DFT results

PBE gives the (11-20) WSiC<sub>2</sub> surface [No. 186] (6.2 Å thick film) a specific surface energy of 1.94 J/m². PBEsol gives the (11-20) IrRu surface [No. 187] (4.1 Å thick film) a specific surface energy of 3.52 J/m². PBEsol gives the (100) Ni<sub>2</sub>LaGe<sub>2</sub> surface [No. 139] (4.2 Å thick film) a specific surface energy of 1.40 J/m². EAM (force field) gives the (010) Mo<sub>4</sub>Ti surface [No. 69] (4.5 Å thick film) a specific surface energy of 2.00 J/m². MACE-MPA-0 (machine-learned potential) gives the (101) L10 FeNi surface [No. 123] (12.3 Å thick film) a specific surface energy of 2.27 J/m². SevenNet-0+D3(BJ) (machine-learned potential) predicts that the (110) zincblende indium phosphide surface (8.3 Å thick film) has a specific surface energy of 0.74 J/m². In experiments on the (110) surface of InP (F-43m), the surface energy is 0.86 J/m² (single crystal, (110) face, indentation bend fracture). PBEsol predicts that the (001) WTi surface [No. 11] (5.1 Å thick film) has a specific surface energy of 2.63 J/m². AM05 predicts that the (311) body-centered cubic strontium surface (8.0 Å thick film) (remark: doubtful: it includes the strain energy of another functional's geometry) has a specific surface energy of 0.68 J/m². LDA predicts that the (100) Ga<sub>2</sub>S<sub>2</sub>Se surface [No. 44] (5.6 Å thick film) (remark: doubtful: it includes the strain energy of another functional's geometry) has a specific surface energy of 0.58 J/m². LDA gives the (110) niobium phosphide surface [No. 109] (14.2 Å thick film) (remark: doubtful: it includes the strain energy of another functional's geometry) a specific surface energy of 2.61 J/m². r2SCAN gives the (001) surface of MgF2 [Pa-3] (9.9 Å film) a specific surface energy of 0.99 J/m². MACE-MPA-0 (machine-learned potential) predicts that the (110) fluorite-type CuAl<sub>2</sub> surface [No. 225] (6.1 Å thick film) has a specific surface energy of 1.13 J/m².